{"formula": "In3YAl2N6", "sg": "Cm", "xc": "PET-OMAD-S (machine-learned potential)", "G_VRH [GPa]": 56.47, "VRH-averaged elastic modulus E [GPa]": 149.4, "Poisson's ratio (Voigt–Reuss–Hill average)": 0.323, "polycrystalline longitudinal elastic wave velocity vl [km s⁻¹]": 6.200, "polycrystalline shear wave velocity [km s⁻¹]": 3.169, "Debye temperature ΘD from the average sound velocity [K]": 437.9}
{"formula": "IrCu", "sg": "#187", "xc": "SevenNet-0 (machine-learned potential)", "G_VRH [GPa]": 68.38, "VRH-averaged elastic modulus E [GPa]": 188.8, "elastic stiffness constant C11 [GPa]": 405.0, "elastic stiffness constant C12 [GPa]": 272.7, "elastic stiffness constant C13 [GPa]": 177.2, "elastic stiffness constant C33 [GPa]": 337.8}
{"formula": "ZrW2HfSi4", "sg": "#6", "xc": "SevenNet-l3i5 (machine-learned potential)", "remark": "doubtful: it relaxed to a cell whose proportions differ from the given one's by over 8%", "G_VRH [GPa]": 63.52, "VRH-averaged elastic modulus E [GPa]": 172.3}
{"formula": "Na3CaBiSe4", "sg": "#215", "xc": "PBEsol", "G_VRH [GPa]": 6.23, "VRH-averaged elastic modulus E [GPa]": 17.58, "elastic stiffness constant C11 [GPa]": 45.88, "elastic stiffness constant C12 [GPa]": 26.73, "elastic stiffness constant C44 [GPa]": 4.64}